{"compound": "La3Sn3As2", "space_group": "Cmcm, no. 63", "method": "r2SCAN", "ΔHf [eV/atom]": -1.06}
{"compound": "BiMgO2Br", "space_group": "P4mm, no. 99", "method": "optB86b-vdW", "ΔHf [eV/atom]": -1.83}
{"compound": "Pb3(PO4)2", "space_group": "Cm", "method": "PBE", "ΔHf [eV/atom]": -1.86, "measured": "Pb3(PO4)2 (C2/c): formation enthalpy -620.3 kcal/mol (single crystal, 298 K)"}
{"compound": "K3VOS3", "space_group": "Cmc2_1, no. 36", "method": "PBE", "ΔHf [eV/atom]": -1.49}
{"compound": "Li2ZnO2", "space_group": "P2_1/m, no. 11", "method": "r2SCAN", "ΔHf [eV/atom]": -1.76}
{"compound": "YCoSi", "space_group": "Pnma, no. 62", "method": "r2SCAN", "ΔHf [eV/atom]": -0.66}
{"compound": "Ni2GeSi", "space_group": "P2_1/m, no. 11", "method": "PBE", "ΔHf [eV/atom]": -0.40}
{"compound": "Sr7CaYFe", "space_group": "R-3m, no. 166", "method": "r2SCAN", "ΔHf [eV/atom]": 0.02}
{"compound": "Ti2RuRh", "space_group": "Fm-3m, no. 225", "method": "r2SCAN", "ΔHf [eV/atom]": -0.80}
{"compound": "KMg4N3", "space_group": "P4/mmm, no. 123", "method": "r2SCAN", "ΔHf [eV/atom]": -0.56}
{"compound": "FeCoBeP", "space_group": "P4/nmm, no. 129", "method": "PBE", "ΔHf [eV/atom]": -0.47}
{"compound": "Cs3NbO4", "space_group": "Imm2, no. 44", "method": "r²SCAN+rVV10", "ΔHf [eV/atom]": -2.39}